| compound | space group | theory | remark | energy of formation [eV/atom] |
|---|---|---|---|---|
| ordered CuBr0.75Cl0.25 | P-43m | PBE+SOC | - | -0.32 |
| Ga2InAlO6 (gallium indium aluminum oxide) | Cm | MACE-MPA-0 (machine-learned potential) | - | -2.20 |
| HgGaAlO4 (mercury gallium aluminum oxide) | R3m | MACE-MPA-0 (machine-learned potential) | - | -1.76 |
| KTl2Bi3S6 (potassium thallium bismuth sulfide) | C2/m | AM05 | doubtful: it includes the strain energy of another functional's geometry | -0.51 |